First-principles data

rev-vdW-DF2 run on one Re atom on free-standing monolayer 1H-TaS2 with one Ta vacancy, at its deepest site finished: distance from the sheet's mid-plane = 0.00 Å, Bader partial charge of rhenium = 0.84 e, local magnetic moment on the Re atom from Hirshfeld partitioning = 0.00 μB, total spin magnetic moment = 0 μB, shortest Re–S distance d_min = 2.43 Å, shortest Re–Ta distance d_min = 3.23 Å
r2SCAN+rVV10 run on single Zn adatom on a free-standing pristine 1T-PtSe2 monolayer, at the relaxed adatom position (remark: this method missed its lab check) finished: distance from the sheet's mid-plane = 2.68 Å
r2SCAN+rVV10 run on one rhodium adatom on unsupported graphene with a 555–777 reconstructed divacancy, at the top of the penetration barrier finished: distance from the sheet's mid-plane = 0.08 Å, Bader partial charge of rhodium = 0.60 e, shortest Rh–C distance d_min = 1.85 Å, sheet deformation energy = 8.10 eV
r2SCAN+rVV10 run on atomic neon (one atom) on free-standing perfect graphene, physisorbed configuration finished: distance from the midplane of the sheet = 2.96 Å, AIM atomic charge q(Ne) = -0.01 e, minimum guest-to-sheet neon–carbon distance r_min = 3.23 Å, maximum displacement d_max of any atom in the sheet = 0.01 Å, net magnetic moment = 0.00 μB
r2SCAN+rVV10 run on one Li adatom on free-standing monolayer 1H-MoS2 with one Mo replaced by Re, at the top of the penetration barrier finished: distance from the sheet's mid-plane = 0.00 Å, Bader partial charge of lithium = 0.80 e, local magnetic moment on the Li atom from Hirshfeld partitioning = 0.00 μB, total spin magnetic moment = 0 μB, shortest Li–Re distance d_min = 2.17 Å, shortest Li–Mo distance d_min = 2.17 Å
rev-vdW-DF2 run on Li adatom on a free-standing 1H-TaS2 monolayer with a V_S2 column vacancy (top and bottom S of the same column missing), at the top of the penetration barrier finished: distance from the sheet's mid-plane = 0.72 Å, Bader partial charge of lithium = 0.85 e, local magnetic moment on the Li atom from Hirshfeld partitioning = 0.00 μB, total spin magnetic moment = 0 μB, shortest Li–S distance d_min = 2.30 Å, shortest Li–Ta distance d_min = 2.83 Å
r2SCAN+rVV10 run on one Nb atom on free-standing graphene with a six-atom hole (one ring) whose 6 rim atoms are replaced by N, where it lands (remark: this method missed its lab check) finished: distance from the sheet's mid-plane = 0.00 Å
rev-vdW-DF2 run on lone iridium adatom on suspended monolayer 1H-TaS2 with a tantalum monovacancy, at the top of the penetration barrier finished: distance from the sheet's mid-plane = 1.29 Å, Bader partial charge of iridium = 0.17 e, local magnetic moment on the Ir atom from Hirshfeld partitioning = 0.00 μB, total spin magnetic moment = 0 μB, shortest Ir–S distance d_min = 2.27 Å, shortest Ir–Ta distance d_min = 2.88 Å
r2SCAN+rVV10 run on isolated Y atom on free-standing monolayer h-BN with a four-atom hole (one N and its 3 neighbours) passivated by one H on each of its 6 rim atoms, at the top of the penetration barrier finished: distance from the sheet's mid-plane = 0.06 Å, Bader partial charge of yttrium = 0.73 e, local magnetic moment on the Y atom from Hirshfeld partitioning = 0.62 μB, total spin magnetic moment = 1 μB, shortest Y–H distance d_min = 2.36 Å, shortest Y–N distance d_min = 2.39 Å
rev-vdW-DF2 run on W adatom on a free-standing 1H-TaS2 monolayer with a V_S2 column vacancy (top and bottom S of the same column missing), at the top of the penetration barrier finished: distance from the sheet's mid-plane = 0.32 Å, Bader partial charge of tungsten = 0.21 e, local magnetic moment on the W atom from Hirshfeld partitioning = 0.00 μB, total spin magnetic moment = 0 μB, shortest W–S distance d_min = 2.48 Å, shortest W–Ta distance d_min = 2.48 Å
r2SCAN+rVV10 run on one Sn atom on free-standing monolayer 1H-WSe2 with two Se vacancies, one in each face and as close as they can be, at the transition state for passing through finished: distance from the sheet's mid-plane = 1.18 Å, Bader partial charge of tin = 0.01 e, local magnetic moment on the Sn atom from Hirshfeld partitioning = 0.00 μB, total spin magnetic moment = 0 μB, shortest Sn–W distance d_min = 2.61 Å, sheet deformation energy = 5.20 eV
r2SCAN+rVV10 run on lone molybdenum (Mo) atom on free-standing pristine monolayer 1H-WSe2, lattice stretched 6% in both in-plane directions, at the relaxed adatom position (remark: this method missed its lab check) finished: distance from the sheet's mid-plane = 2.95 Å
r2SCAN+rVV10 run on single Nb adatom on a free-standing pristine 1T-ZrS2 monolayer, at the relaxed adatom position (remark: this method missed its lab check) finished: distance from the sheet's mid-plane = 2.32 Å
r2SCAN+rVV10 run on one In atom on substrate-free graphene with a V_6 hole (one C6 ring removed) and one H attached to each of its 6 rim atoms, at the top of the penetration barrier finished: distance from the sheet's mid-plane = 0.08 Å, Bader partial charge of indium = 0.53 e, local magnetic moment on the In atom from Hirshfeld partitioning = 0.32 μB, total spin magnetic moment = 1 μB, shortest In–H distance d_min = 2.14 Å, shortest In–C distance d_min = 2.51 Å
r2SCAN+rVV10 run on one Au atom on free-standing monolayer 1T-SnS2 with two S vacancies, one in each face and as close as they can be, at the transition state for passing through finished: distance from the sheet's mid-plane = 0.02 Å, Bader partial charge of gold = -0.46 e, local magnetic moment on the Au atom from Hirshfeld partitioning = 0.08 μB, total spin magnetic moment = 1 μB, shortest Au–Sn distance d_min = 2.50 Å, sheet deformation energy = 2.09 eV
r2SCAN+rVV10 run on Y atom adsorbed on free-standing defective graphene with a tetravacancy, one C and its first-neighbour shell being absent, at the global minimum of the potential energy surface finished: distance from the sheet's mid-plane = 0.44 Å, Bader partial charge of yttrium = 1.98 e, local magnetic moment on the Y atom from Hirshfeld partitioning = 0.12 μB, total spin magnetic moment = 1 μB, shortest Y–C distance d_min = 2.33 Å